Relaxed structures from a DFT study of a neutral N atom on Si's site in Cl-covered Si(110)

They can include metastable forms and reference structures, such as a clean host or a free molecule. Learned potentials proposed many of the starting structures, and made any amorphous part.

A slab (Cl12H12NSi107, net moment 1 μB), relaxed in r2SCAN+rVV10 with the first 24 atoms held:
132
Lattice="11.5311 0 0 0 10.8716 0 0 0 30" pbc="T T F"
H 0 0.499 6
H 3.844 0.499 6
H 7.687 0.499 6
H 1.922 3.578 6
H 5.766 3.578 6
H 9.609 3.578 6
H 0 5.934 6
H 3.844 5.934 6
H 7.687 5.934 6
H 1.922 9.014 6
H 5.766 9.014 6
H 9.609 9.014 6
Si 0 1.359 7.217
Si 3.844 1.359 7.217
Si 7.687 1.359 7.217
Si 1.922 2.718 7.217
Si 5.766 2.718 7.217
Si 9.609 2.718 7.217
Si 0 6.795 7.217
Si 3.844 6.795 7.217
Si 7.687 6.795 7.217
Si 1.922 8.154 7.217
Si 5.766 8.154 7.217
Si 9.609 8.154 7.217
Si 0 0 9.133
Si 1.922 4.079 9.127
Si 5.766 4.079 9.129
Si 9.609 4.079 9.127
Si 0 5.436 9.132
Si 3.844 5.436 9.133
Si 7.688 5.436 9.133
Si 1.922 9.513 9.129
Si 5.766 9.512 9.13
Si 9.609 9.513 9.129
Si 3.844 10.87 9.13
Si 7.687 10.87 9.13
Si 3.844 1.361 11.047
Si 7.687 1.361 11.047
Si 1.921 2.719 11.044
Si 5.766 2.72 11.047
Si 9.61 2.719 11.044
Si 1.922 8.152 11.047
Si 5.766 8.15 11.048
Si 9.609 8.152 11.047
Si 0 1.36 11.054
Si 0 6.795 11.053
Si 3.843 6.792 11.058
Si 7.688 6.792 11.058
Si 3.844 0.001 12.966
Si 7.687 0.001 12.966
Si 1.919 4.074 12.965
Si 5.765 4.08 12.968
Si 9.612 4.074 12.965
Si 0 5.438 12.978
Si 3.842 5.436 12.986
Si 7.689 5.436 12.986
Si 1.923 9.513 12.964
Si 5.766 9.513 12.964
Si 9.609 9.513 12.964
Si 0 10.87 12.977
Si 0 1.337 14.915
Si 3.845 1.36 14.887
Si 7.686 1.36 14.887
Si 1.915 2.709 14.879
Si 5.765 2.716 14.884
Si 9.616 2.709 14.879
Si 0 6.8 14.904
Si 3.843 6.799 14.913
Si 7.688 6.799 14.913
Si 1.924 8.158 14.885
Si 5.766 8.157 14.886
Si 9.607 8.158 14.885
Si 3.851 0.007 16.809
Si 7.68 0.007 16.809
Si 1.919 4.079 16.783
Si 5.765 4.091 16.804
Si 9.612 4.079 16.783
Si 0 5.445 16.834
Si 3.84 5.433 16.838
Si 7.691 5.433 16.838
Si 1.94 9.5 16.814
Si 5.766 9.507 16.809
Si 9.592 9.5 16.814
Si 0 10.851 16.857
Si 3.854 1.381 18.732
Si 7.676 1.381 18.732
Si 1.923 2.733 18.695
Si 5.765 2.726 18.695
Si 9.607 2.733 18.695
Si 1.959 8.126 18.725
Si 5.766 8.103 18.7
Si 9.572 8.126 18.725
Si 0 1.386 18.76
Si 3.879 6.725 18.817
Si 7.652 6.725 18.817
Si 0 6.83 18.754
Si 1.893 4.154 20.557
Si 9.638 4.154 20.557
Si 5.765 9.462 20.586
Si 1.924 9.571 20.564
Si 9.607 9.571 20.564
Si 3.886 10.842 20.616
Si 7.645 10.842 20.616
Si 0 0.02 20.684
Si 0 5.511 20.698
Si 3.866 5.366 20.8
Si 7.665 5.366 20.8
Si 5.766 4.056 21.466
N 5.766 2.31 21.755
Si 4.184 1.599 22.256
Si 7.347 1.599 22.256
Si 2.044 2.734 22.352
Si 9.487 2.734 22.352
Si 0 1.486 22.537
Si 5.766 8.132 22.514
Si 1.926 8.247 22.452
Si 9.605 8.247 22.452
Si 3.796 6.894 22.643
Si 7.735 6.894 22.643
Si 0 6.952 22.584
Cl 5.766 4.526 23.522
Cl 2.056 3.804 24.097
Cl 9.475 3.804 24.097
Cl 1.954 9.466 24.103
Cl 9.577 9.466 24.103
Cl 5.765 9.228 24.245
Cl 4.165 1.156 24.254
Cl 7.366 1.156 24.254
Cl 0 6.307 24.536
Cl 0 1.06 24.551
Cl 3.625 6.502 24.669
Cl 7.906 6.502 24.669

A slab (Cl12H12NSi107, net moment 1 μB), relaxed in r2SCAN+rVV10 with the first 24 atoms held:
132
Lattice="11.5311 0 0 0 10.8716 0 0 0 30" pbc="T T F"
H 0 0.499 6
H 3.844 0.499 6
H 7.687 0.499 6
H 1.922 3.578 6
H 5.766 3.578 6
H 9.609 3.578 6
H 0 5.934 6
H 3.844 5.934 6
H 7.687 5.934 6
H 1.922 9.014 6
H 5.766 9.014 6
H 9.609 9.014 6
Si 0 1.359 7.217
Si 3.844 1.359 7.217
Si 7.687 1.359 7.217
Si 1.922 2.718 7.217
Si 5.766 2.718 7.217
Si 9.609 2.718 7.217
Si 0 6.795 7.217
Si 3.844 6.795 7.217
Si 7.687 6.795 7.217
Si 1.922 8.154 7.217
Si 5.766 8.154 7.217
Si 9.609 8.154 7.217
Si 0 -0.001 9.13
Si 3.843 0 9.124
Si 7.688 0 9.124
Si 1.92 4.074 9.133
Si 5.766 4.077 9.133
Si 9.611 4.074 9.133
Si 0 5.433 9.127
Si 3.843 5.434 9.132
Si 7.688 5.434 9.132
Si 1.922 9.514 9.132
Si 5.766 9.515 9.13
Si 9.609 9.514 9.132
Si 3.842 1.361 11.038
Si 7.689 1.361 11.038
Si 0 6.798 11.04
Si 3.843 6.799 11.049
Si 7.688 6.799 11.049
Si 5.766 8.154 11.048
Si 0 1.344 11.059
Si 1.916 2.716 11.057
Si 5.766 2.718 11.055
Si 9.615 2.716 11.057
Si 1.921 8.154 11.052
Si 9.61 8.154 11.052
Si 3.841 10.865 12.944
Si 7.69 10.865 12.945
Si 1.917 4.09 12.973
Si 5.766 4.091 12.973
Si 9.614 4.09 12.973
Si 3.843 5.441 12.97
Si 7.688 5.441 12.97
Si 0 5.459 12.969
Si 1.935 9.493 12.988
Si 5.766 9.507 12.973
Si 9.596 9.493 12.988
Si 0 10.851 12.985
Si 3.843 1.369 14.84
Si 7.688 1.369 14.84
Si 0 1.38 14.876
Si 1.924 2.739 14.898
Si 5.766 2.717 14.883
Si 9.607 2.739 14.898
Si 3.882 6.741 14.931
Si 7.649 6.741 14.931
Si 0 6.836 14.884
Si 1.96 8.149 14.936
Si 5.766 8.141 14.899
Si 9.571 8.149 14.936
Si 0 0.039 16.798
Si 3.875 0.057 16.775
Si 7.656 0.057 16.775
Si 1.915 4.124 16.818
Si 9.616 4.124 16.818
Si 0 5.493 16.794
Si 5.766 9.533 16.797
Si 1.941 9.573 16.831
Si 9.59 9.573 16.831
Si 3.915 5.348 16.868
Si 7.616 5.348 16.868
Si 5.766 3.794 16.984
N 5.766 2.457 18.238
Si 4.175 1.576 18.552
Si 7.356 1.576 18.552
Si 0 1.443 18.682
Si 2.037 2.772 18.728
Si 9.494 2.772 18.728
Si 3.863 6.835 18.696
Si 7.668 6.835 18.696
Si 0 6.892 18.683
Si 1.951 8.214 18.749
Si 9.58 8.214 18.749
Si 5.766 8.212 18.755
Si 0 0.055 20.548
Si 3.955 0.196 20.488
Si 7.577 0.196 20.489
Si 0 5.488 20.538
Si 1.927 4.16 20.649
Si 9.604 4.16 20.649
Si 3.839 5.495 20.6
Si 7.692 5.494 20.6
Si 1.996 9.694 20.604
Si 9.535 9.694 20.604
Si 5.766 9.61 20.679
Si 5.766 4.259 20.909
Si 0 6.956 22.336
Si 0 1.436 22.412
Si 3.875 1.499 22.418
Si 7.656 1.499 22.419
Si 3.84 6.902 22.441
Si 7.691 6.901 22.44
Si 1.918 2.738 22.52
Si 9.613 2.738 22.52
Si 1.947 8.244 22.49
Si 9.584 8.244 22.49
Si 5.766 8.188 22.557
Si 5.766 2.807 22.71
Cl 3.815 0.337 24.102
Cl 7.717 0.337 24.103
Cl 0 5.887 24.084
Cl 0 0.418 24.186
Cl 3.845 5.84 24.19
Cl 7.685 5.839 24.189
Cl 1.901 3.325 24.492
Cl 9.631 3.325 24.491
Cl 1.883 8.746 24.487
Cl 5.766 8.736 24.54
Cl 9.648 8.744 24.487
Cl 5.765 3.253 24.721

A slab (Cl12H12NSi107, net moment 1 μB), relaxed in r2SCAN+rVV10 with the first 24 atoms held:
132
Lattice="11.5311 0 0 0 10.8716 0 0 0 30" pbc="T T F"
H 0 0.499 6
H 3.844 0.499 6
H 7.687 0.499 6
H 1.922 3.578 6
H 5.766 3.578 6
H 9.609 3.578 6
H 0 5.934 6
H 3.844 5.934 6
H 7.687 5.934 6
H 1.922 9.014 6
H 5.766 9.014 6
H 9.609 9.014 6
Si 0 1.359 7.217
Si 3.844 1.359 7.217
Si 7.687 1.359 7.217
Si 1.922 2.718 7.217
Si 5.766 2.718 7.217
Si 9.609 2.718 7.217
Si 0 6.795 7.217
Si 3.844 6.795 7.217
Si 7.687 6.795 7.217
Si 1.922 8.154 7.217
Si 5.766 8.154 7.217
Si 9.609 8.154 7.217
Si 3.847 0.001 9.13
Si 7.684 0.001 9.13
Si 1.918 4.077 9.129
Si 9.613 4.077 9.129
Si 0 5.443 9.134
Si 3.845 5.43 9.128
Si 7.686 5.43 9.128
Si 1.925 9.516 9.126
Si 5.766 9.516 9.123
Si 9.606 9.516 9.126
Si 0 10.867 9.127
Si 5.766 4.07 9.155
Si 1.918 2.705 11.038
Si 9.613 2.705 11.038
Si 3.847 6.797 11.039
Si 7.685 6.797 11.039
Si 1.934 8.165 11.047
Si 5.766 8.158 11.036
Si 9.597 8.165 11.047
Si 0 1.335 11.057
Si 3.847 1.358 11.051
Si 7.684 1.358 11.051
Si 5.766 2.714 11.102
Si 0 6.813 11.052
Si 1.925 4.069 12.946
Si 9.606 4.069 12.946
Si 3.873 0.037 12.993
Si 7.658 0.037 12.993
Si 5.766 4.081 13.049
Si 0 5.425 12.951
Si 3.848 5.43 12.951
Si 7.683 5.43 12.951
Si 1.96 9.505 12.983
Si 5.766 9.516 12.955
Si 9.571 9.505 12.983
Si 0 10.828 12.978
Si 0 1.341 14.872
Si 3.892 1.428 14.923
Si 7.639 1.428 14.923
Si 1.919 2.701 14.855
Si 9.612 2.701 14.855
Si 3.896 6.71 14.914
Si 7.635 6.71 14.914
Si 0 6.778 14.87
Si 1.955 8.089 14.873
Si 5.766 8.132 14.852
Si 9.576 8.089 14.873
Si 5.765 2.895 15.116
N 5.765 4.04 16.725
Si 1.984 4.069 16.748
Si 9.547 4.069 16.748
Si 1.929 9.492 16.739
Si 9.602 9.492 16.739
Si 4.077 5.229 16.772
Si 7.454 5.228 16.772
Si 0 5.413 16.778
Si 5.766 9.501 16.757
Si 0 10.84 16.781
Si 3.841 10.859 16.773
Si 7.69 10.859 16.773
Si 5.766 2.899 18.311
Si 3.897 1.437 18.617
Si 7.634 1.437 18.617
Si 1.919 2.699 18.637
Si 9.612 2.699 18.637
Si 3.894 6.709 18.647
Si 7.637 6.709 18.647
Si 1.956 8.08 18.595
Si 9.575 8.08 18.595
Si 0 1.346 18.694
Si 0 6.783 18.685
Si 5.766 8.122 18.657
Si 5.766 4.113 20.317
Si 1.965 9.525 20.444
Si 9.566 9.525 20.444
Si 3.877 0.021 20.545
Si 7.654 0.022 20.545
Si 1.92 4.093 20.515
Si 9.611 4.093 20.515
Si 5.766 9.519 20.533
Si 0 5.427 20.613
Si 3.849 5.415 20.615
Si 7.682 5.415 20.614
Si 0 10.807 20.581
Si 5.765 2.702 22.157
Si 1.95 8.172 22.327
Si 9.582 8.172 22.327
Si 3.853 1.431 22.425
Si 7.678 1.431 22.424
Si 1.91 2.694 22.359
Si 9.621 2.694 22.36
Si 0 6.905 22.447
Si 5.766 8.142 22.409
Si 0 1.373 22.463
Si 3.843 6.845 22.49
Si 7.688 6.845 22.49
Cl 5.766 3.956 23.783
Cl 1.895 3.736 24.119
Cl 9.636 3.736 24.12
Cl 1.966 9.264 24.058
Cl 9.566 9.264 24.058
Cl 5.765 9.145 24.191
Cl 3.949 0.904 24.409
Cl 7.582 0.903 24.409
Cl 0 6.336 24.423
Cl 0 0.846 24.453
Cl 3.771 6.301 24.474
Cl 7.761 6.301 24.474

A slab (Cl12H12NSi107, net moment 1 μB), relaxed in r2SCAN+rVV10 with the first 24 atoms held:
132
Lattice="11.5311 0 0 0 10.8716 0 0 0 30" pbc="T T F"
H 0 0.499 6
H 3.844 0.499 6
H 7.687 0.499 6
H 1.922 3.578 6
H 5.766 3.578 6
H 9.609 3.578 6
H 0 5.934 6
H 3.844 5.934 6
H 7.687 5.934 6
H 1.922 9.014 6
H 5.766 9.014 6
H 9.609 9.014 6
Si 0 1.359 7.217
Si 3.844 1.359 7.217
Si 7.687 1.359 7.217
Si 1.922 2.718 7.217
Si 5.766 2.718 7.217
Si 9.609 2.718 7.217
Si 0 6.795 7.217
Si 3.844 6.795 7.217
Si 7.687 6.795 7.217
Si 1.922 8.154 7.217
Si 5.766 8.154 7.217
Si 9.609 8.154 7.217
Si 1.917 4.077 9.134
Si 5.765 4.075 9.137
Si 9.614 4.077 9.134
Si 0 5.448 9.139
Si 3.842 5.431 9.122
Si 7.689 5.431 9.122
Si 1.922 9.513 9.131
Si 5.766 9.514 9.127
Si 9.609 9.513 9.131
Si 0 10.867 9.124
Si 3.843 10.868 9.131
Si 7.688 10.868 9.131
Si 0 1.336 11.05
Si 1.918 2.704 11.048
Si 9.613 2.704 11.048
Si 3.841 6.8 11.026
Si 7.689 6.8 11.026
Si 5.765 8.158 11.047
Si 3.843 1.354 11.052
Si 7.688 1.354 11.052
Si 5.765 2.704 11.056
Si 0 6.815 11.064
Si 1.935 8.172 11.063
Si 9.596 8.172 11.063
Si 3.843 5.425 12.922
Si 7.688 5.425 12.922
Si 3.883 0.054 13.015
Si 7.648 0.054 13.015
Si 1.925 4.055 12.97
Si 5.765 4.076 12.968
Si 9.606 4.055 12.97
Si 0 5.412 12.955
Si 1.96 9.517 13.008
Si 5.765 9.525 12.969
Si 9.571 9.517 13.008
Si 0 10.831 12.965
Si 0 1.303 14.877
Si 1.915 2.67 14.887
Si 9.616 2.67 14.887
Si 0 6.749 14.88
Si 3.873 6.739 14.856
Si 7.658 6.739 14.856
Si 1.937 8.091 14.899
Si 5.765 8.132 14.861
Si 9.594 8.091 14.898
Si 3.914 1.445 14.958
Si 7.617 1.445 14.958
Si 5.765 3.002 15.074
N 5.765 4.344 16.326
Si 4.172 5.226 16.64
Si 7.359 5.226 16.64
Si 2.037 4.013 16.799
Si 9.493 4.013 16.799
Si 0 5.35 16.773
Si 1.942 9.445 16.812
Si 9.589 9.445 16.812
Si 5.766 9.451 16.812
Si 0 10.783 16.773
Si 3.857 10.827 16.787
Si 7.674 10.827 16.787
Si 3.942 6.6 18.59
Si 7.589 6.6 18.59
Si 0 1.283 18.663
Si 3.832 1.261 18.722
Si 7.698 1.261 18.722
Si 1.931 2.63 18.723
Si 9.6 2.629 18.723
Si 0 6.706 18.668
Si 1.981 7.983 18.675
Si 9.55 7.983 18.675
Si 5.766 8.064 18.734
Si 5.765 2.524 18.941
Si 3.857 5.298 20.534
Si 7.674 5.298 20.534
Si 0 10.686 20.495
Si 0 5.315 20.555
Si 1.943 9.362 20.624
Si 9.588 9.362 20.624
Si 3.838 10.734 20.592
Si 7.693 10.734 20.592
Si 1.923 3.985 20.652
Si 9.608 3.985 20.653
Si 5.765 9.418 20.665
Si 5.765 3.974 20.757
Si 0 1.204 22.36
Si 0 6.68 22.428
Si 3.845 6.685 22.387
Si 7.686 6.685 22.387
Si 3.846 1.249 22.452
Si 7.685 1.249 22.452
Si 1.91 2.525 22.506
Si 9.621 2.525 22.506
Si 1.922 7.966 22.526
Si 5.766 7.974 22.523
Si 9.609 7.966 22.525
Si 5.766 2.547 22.626
Cl 0.001 0.141 24.108
Cl 3.861 5.562 24.099
Cl 7.67 5.562 24.1
Cl 3.812 0.2 24.208
Cl 7.718 0.2 24.208
Cl -0.001 5.649 24.193
Cl 1.859 3.088 24.484
Cl 9.671 3.088 24.484
Cl 1.948 8.52 24.507
Cl 5.765 8.537 24.5
Cl 9.583 8.521 24.506
Cl 5.766 3.042 24.626

A slab (Cl12H12NSi107, net moment 1 μB), relaxed in r2SCAN+rVV10 with the first 24 atoms held:
132
Lattice="11.5311 0 0 0 10.8716 0 0 0 30" pbc="T T F"
H 0 0.499 6
H 3.844 0.499 6
H 7.687 0.499 6
H 1.922 3.578 6
H 5.766 3.578 6
H 9.609 3.578 6
H 0 5.934 6
H 3.844 5.934 6
H 7.687 5.934 6
H 1.922 9.014 6
H 5.766 9.014 6
H 9.609 9.014 6
Si 0 1.359 7.217
Si 3.844 1.359 7.217
Si 7.687 1.359 7.217
Si 1.922 2.718 7.217
Si 5.766 2.718 7.217
Si 9.609 2.718 7.217
Si 0 6.795 7.217
Si 3.844 6.795 7.217
Si 7.687 6.795 7.217
Si 1.922 8.154 7.217
Si 5.766 8.154 7.217
Si 9.609 8.154 7.217
Si 3.873 0.036 9.149
Si 7.658 0.036 9.149
Si 1.925 4.074 9.12
Si 9.606 4.074 9.12
Si 0 5.423 9.116
Si 3.852 5.424 9.113
Si 7.679 5.424 9.113
Si 1.955 9.506 9.142
Si 5.766 9.518 9.12
Si 9.576 9.506 9.142
Si 0 10.837 9.124
Si 5.765 4.068 9.186
Si 0 1.339 11.022
Si 1.918 2.699 11.022
Si 9.613 2.699 11.022
Si 0 6.785 11.023
Si 1.958 8.092 11.037
Si 5.766 8.133 11.014
Si 9.573 8.092 11.037
Si 3.89 1.426 11.075
Si 7.641 1.426 11.075
Si 3.899 6.709 11.067
Si 7.632 6.709 11.067
Si 5.765 2.891 11.269
N 5.765 4.042 12.897
Si 1.985 4.07 12.914
Si 9.546 4.07 12.914
Si 4.082 5.224 12.92
Si 7.449 5.224 12.92
Si 0 5.415 12.923
Si 1.931 9.491 12.911
Si 5.765 9.503 12.918
Si 9.6 9.491 12.911
Si 0 10.837 12.925
Si 3.842 10.86 12.924
Si 7.689 10.86 12.924
Si 5.765 2.902 14.522
Si 0 1.342 14.829
Si 3.894 1.434 14.767
Si 7.637 1.434 14.767
Si 1.919 2.703 14.808
Si 9.612 2.703 14.808
Si 3.898 6.704 14.782
Si 7.633 6.704 14.782
Si 0 6.778 14.828
Si 1.958 8.085 14.778
Si 5.766 8.129 14.82
Si 9.574 8.085 14.778
Si 5.765 4.083 16.587
Si 3.873 0.038 16.699
Si 7.658 0.038 16.699
Si 1.925 4.07 16.715
Si 9.606 4.07 16.716
Si 1.961 9.505 16.664
Si 5.765 9.516 16.712
Si 9.57 9.505 16.664
Si 0 10.827 16.722
Si 0 5.425 16.751
Si 3.849 5.429 16.751
Si 7.682 5.429 16.751
Si 5.765 2.705 18.509
Si 3.848 1.359 18.649
Si 7.684 1.36 18.649
Si 1.917 2.698 18.612
Si 9.614 2.698 18.612
Si 1.934 8.163 18.591
Si 5.766 8.154 18.624
Si 9.597 8.163 18.591
Si 0 1.335 18.654
Si 0 6.82 18.652
Si 3.845 6.803 18.669
Si 7.686 6.803 18.67
Si 5.765 4.097 20.4
Si 1.915 4.097 20.488
Si 9.616 4.097 20.488
Si 1.926 9.534 20.481
Si 5.765 9.527 20.512
Si 9.605 9.534 20.481
Si 0 5.44 20.577
Si 3.844 5.419 20.582
Si 7.687 5.418 20.582
Si 0 10.855 20.59
Si 3.848 10.861 20.577
Si 7.683 10.861 20.577
Si 5.765 2.715 22.262
Si 1.929 8.147 22.337
Si 9.602 8.147 22.337
Si 3.847 1.43 22.436
Si 7.684 1.43 22.436
Si 1.917 2.715 22.351
Si 9.614 2.715 22.351
Si 5.765 8.137 22.371
Si 0 1.416 22.461
Si 3.843 6.843 22.463
Si 7.688 6.843 22.464
Si 0 6.865 22.454
Cl 5.766 3.841 23.973
Cl 1.92 3.749 24.115
Cl 9.611 3.749 24.115
Cl 1.938 9.219 24.081
Cl 5.765 9.165 24.139
Cl 9.593 9.219 24.08
Cl 0 0.851 24.438
Cl 3.888 0.87 24.414
Cl 7.642 0.87 24.413
Cl 0 6.292 24.429
Cl 3.811 6.293 24.446
Cl 7.72 6.294 24.447

A slab (Cl12H12NSi107, net moment 1 μB), relaxed in r2SCAN+rVV10 with the first 24 atoms held:
132
Lattice="11.5311 0 0 0 10.8716 0 0 0 30" pbc="T T F"
H 0 0.499 6
H 3.844 0.499 6
H 7.687 0.499 6
H 1.922 3.578 6
H 5.766 3.578 6
H 9.609 3.578 6
H 0 5.934 6
H 3.844 5.934 6
H 7.687 5.934 6
H 1.922 9.014 6
H 5.766 9.014 6
H 9.609 9.014 6
Si 0 1.359 7.217
Si 3.844 1.359 7.217
Si 7.687 1.359 7.217
Si 1.922 2.718 7.217
Si 5.766 2.718 7.217
Si 9.609 2.718 7.217
Si 0 6.795 7.217
Si 3.844 6.795 7.217
Si 7.687 6.795 7.217
Si 1.922 8.154 7.217
Si 5.766 8.154 7.217
Si 9.609 8.154 7.217
Si 1.924 4.059 9.131
Si 5.766 4.075 9.134
Si 9.607 4.059 9.131
Si 0 5.412 9.118
Si 3.845 5.421 9.104
Si 7.686 5.421 9.104
Si 1.953 9.514 9.147
Si 5.766 9.527 9.12
Si 9.578 9.514 9.147
Si 0 10.838 9.121
Si 3.88 0.05 9.169
Si 7.651 0.05 9.169
Si 0 1.3 11.042
Si 1.914 2.666 11.034
Si 9.617 2.666 11.034
Si 3.874 6.744 11.03
Si 7.657 6.744 11.03
Si 0 6.751 11.041
Si 1.935 8.093 11.038
Si 5.765 8.135 11.008
Si 9.596 8.093 11.038
Si 3.91 1.44 11.117
Si 7.621 1.44 11.117
Si 5.766 2.995 11.235
N 5.765 4.34 12.49
Si 4.172 5.226 12.817
Si 7.359 5.226 12.817
Si 2.037 4.012 12.936
Si 9.494 4.012 12.936
Si 0 5.349 12.938
Si 1.939 9.443 12.948
Si 9.592 9.443 12.948
Si 5.765 9.455 12.948
Si 0 10.784 12.947
Si 3.851 10.823 12.951
Si 7.68 10.823 12.951
Si 0 1.279 14.849
Si 3.94 6.598 14.78
Si 7.59 6.598 14.78
Si 0 6.697 14.846
Si 1.977 7.983 14.802
Si 9.554 7.984 14.802
Si 3.83 1.251 14.894
Si 7.701 1.251 14.895
Si 1.932 2.633 14.85
Si 9.598 2.633 14.85
Si 5.765 8.07 14.859
Si 5.765 2.533 14.999
Si 1.94 9.348 16.745
Si 9.591 9.348 16.745
Si 0 10.713 16.726
Si 1.924 3.976 16.775
Si 5.765 3.961 16.827
Si 9.607 3.976 16.775
Si 0 5.334 16.772
Si 3.856 5.323 16.764
Si 7.675 5.323 16.764
Si 5.766 9.405 16.787
Si 3.835 10.743 16.798
Si 7.696 10.743 16.798
Si 0 1.214 18.657
Si 3.836 1.242 18.707
Si 7.695 1.242 18.707
Si 1.913 2.588 18.681
Si 5.765 2.579 18.73
Si 9.618 2.588 18.681
Si 0 6.677 18.702
Si 3.846 6.683 18.682
Si 7.685 6.683 18.682
Si 1.921 8.025 18.693
Si 5.765 8.034 18.696
Si 9.61 8.025 18.693
Si 1.918 3.961 20.591
Si 5.765 3.966 20.628
Si 9.613 3.962 20.59
Si 0 5.294 20.602
Si 3.842 5.29 20.577
Si 7.689 5.29 20.577
Si 1.921 9.406 20.595
Si 5.765 9.414 20.596
Si 9.609 9.406 20.595
Si 0 10.733 20.579
Si 3.84 10.737 20.611
Si 7.69 10.737 20.611
Si 0 1.265 22.441
Si 3.843 6.7 22.436
Si 7.688 6.7 22.436
Si 5.765 7.995 22.444
Si 3.843 1.269 22.478
Si 7.687 1.269 22.478
Si 1.92 2.561 22.459
Si 5.765 2.567 22.499
Si 9.611 2.561 22.458
Si 0 6.701 22.465
Si 1.922 7.995 22.455
Si 9.609 7.995 22.455
Cl 0 0.439 24.315
Cl 1.899 3.358 24.345
Cl 9.632 3.358 24.345
Cl 3.856 5.879 24.311
Cl 7.675 5.879 24.311
Cl 1.94 8.78 24.346
Cl 5.766 8.792 24.33
Cl 9.59 8.78 24.346
Cl 3.83 0.468 24.362
Cl 7.7 0.468 24.362
Cl 5.765 3.323 24.402
Cl 0 5.918 24.356

A slab (Cl11H12NSi107), relaxed in r2SCAN+rVV10 with the first 24 atoms held:
131
Lattice="11.5311 0 0 0 10.8716 0 0 0 30" pbc="T T F"
H 0 0.499 6
H 3.844 0.499 6
H 7.687 0.499 6
H 1.922 3.578 6
H 5.766 3.578 6
H 9.609 3.578 6
H 0 5.934 6
H 3.844 5.934 6
H 7.687 5.934 6
H 1.922 9.014 6
H 5.766 9.014 6
H 9.609 9.014 6
Si 0 1.359 7.217
Si 3.844 1.359 7.217
Si 7.687 1.359 7.217
Si 1.922 2.718 7.217
Si 5.766 2.718 7.217
Si 9.609 2.718 7.217
Si 0 6.795 7.217
Si 3.844 6.795 7.217
Si 7.687 6.795 7.217
Si 1.922 8.154 7.217
Si 5.766 8.154 7.217
Si 9.609 8.154 7.217
Si 1.921 4.078 9.13
Si 5.766 4.079 9.128
Si 9.61 4.078 9.13
Si 0 5.437 9.133
Si 3.843 5.436 9.13
Si 7.688 5.436 9.13
Si 1.921 9.512 9.132
Si 5.766 9.513 9.13
Si 9.61 9.512 9.132
Si 0 10.87 9.13
Si 3.843 10.87 9.129
Si 7.688 10.87 9.129
Si 0 1.359 11.048
Si 3.842 1.359 11.046
Si 7.689 1.359 11.046
Si 1.921 2.718 11.049
Si 5.765 2.716 11.043
Si 9.61 2.718 11.049
Si 3.843 6.795 11.049
Si 7.688 6.795 11.05
Si 5.765 8.154 11.05
Si 0 6.795 11.056
Si 1.921 8.153 11.053
Si 9.61 8.153 11.053
Si 0 0 12.969
Si 3.841 0.003 12.968
Si 7.69 0.003 12.968
Si 1.919 4.074 12.972
Si 5.766 4.076 12.961
Si 9.612 4.074 12.972
Si 0 5.436 12.98
Si 3.842 5.433 12.969
Si 7.689 5.433 12.969
Si 1.921 9.513 12.976
Si 5.765 9.517 12.968
Si 9.61 9.513 12.976
Si 0 1.344 14.899
Si 3.839 1.364 14.887
Si 7.692 1.363 14.887
Si 1.912 2.72 14.898
Si 5.765 2.715 14.877
Si 9.619 2.72 14.898
Si 0 6.794 14.907
Si 3.842 6.797 14.887
Si 7.689 6.797 14.887
Si 1.92 8.152 14.899
Si 5.765 8.155 14.886
Si 9.611 8.152 14.899
Si 1.91 4.085 16.819
Si 5.765 4.09 16.78
Si 9.621 4.085 16.819
Si 3.84 5.435 16.803
Si 7.691 5.435 16.803
Si 1.934 9.495 16.833
Si 5.765 9.515 16.805
Si 9.596 9.495 16.833
Si 0 10.848 16.822
Si 3.837 10.868 16.8
Si 7.694 10.868 16.799
Si 0 5.469 16.857
Si 0 1.351 18.728
Si 3.844 1.364 18.706
Si 7.687 1.364 18.706
Si 1.913 2.722 18.735
Si 5.765 2.709 18.666
Si 9.618 2.722 18.735
Si 3.879 6.752 18.748
Si 7.652 6.752 18.749
Si 5.765 8.141 18.716
Si 0 6.869 18.781
Si 1.972 8.16 18.785
Si 9.558 8.159 18.785
Si 1.89 4.156 20.611
Si 9.641 4.156 20.611
Si 3.906 5.326 20.645
Si 7.625 5.326 20.646
Si 5.765 9.528 20.61
Si 0 10.823 20.62
Si 3.904 0.062 20.664
Si 7.627 0.062 20.663
Si 5.765 3.835 20.714
Si 0 5.524 20.701
Si 1.98 9.566 20.692
Si 9.55 9.566 20.692
N 5.766 2.561 21.98
Si 4.205 1.718 22.327
Si 7.326 1.718 22.327
Si 0 1.406 22.421
Si 2.006 2.731 22.431
Si 9.525 2.731 22.43
Si 3.885 6.756 22.482
Si 7.646 6.756 22.482
Si 5.765 8.12 22.473
Si 0 6.933 22.611
Si 1.998 8.135 22.554
Si 9.533 8.135 22.554
Cl 11.53 0.517 24.268
Cl 4.173 1.037 24.253
Cl 7.36 1.035 24.252
Cl 1.81 3.505 24.32
Cl 9.72 3.506 24.319
Cl 4.044 5.766 24.278
Cl 7.486 5.767 24.279
Cl 5.765 9.004 24.326
Cl 2.224 9.032 24.389
Cl 9.307 9.031 24.39
Cl 0 6.193 24.529
